Sb2TeSe5 (No. 63) by r²SCAN+rVV10 => states at the Fermi level per eV per atom of its element (Sb 5s) 0.057, states at the Fermi level per eV per atom of its element (Sb 5p) 0.058, states at the Fermi level per eV per atom of its element (Te 5s) 0.012, states at the Fermi level per eV per atom of its element (Te 5p) 0.20, states at the Fermi level per eV per atom of its element (Se 4p) 0.16
Pd6Sb2Se (No. 189) by DFT (r2SCAN) => wavelength (dip in reflectance) 420 nm, reflectance (dip in reflectance) 39 %
Sr2RhAu3Ge4 (No. 115) by DFT (r2SCAN) => mean Bader charge (Sr) 1.44 e, mean Bader charge (Rh) -0.57 e, mean Bader charge (Au) -0.91 e, mean Bader charge (Ge) 0.10 e
LaYIn (P63/mmc) by DFT (r2SCAN) => wavelength (dip in reflectance) 740 nm, reflectance (dip in reflectance) 50 %
Sr3BiFe2O9 (No. 164) by r²SCAN+U => states at Fermi level with spin-orbit coupling 0.07 per eV per atom
Rb4La3USe8 (No. 166) by r²SCAN+rVV10 shifted to the HSE06 gap => computed onset above band gap 0.02 eV, onset of direct absorption at 10 per μm 3.87 eV, direct absorption at 589 nm 2.6 per μm, efficiency of an ideal solar cell 0.5 μm thick by direct absorption 29.0 %
IrPtZnAl (No. 99) by DFT (r2SCAN) => nearest neighbours (Ir–Al) 2.57 Å, nearest neighbours (Ir–Zn) 2.63 Å, nearest neighbours (Pt–Al) 2.63 Å
Cs3LaNp2Se6 (No. 12) by r²SCAN+rVV10 => site moments (Np) 3.74 μB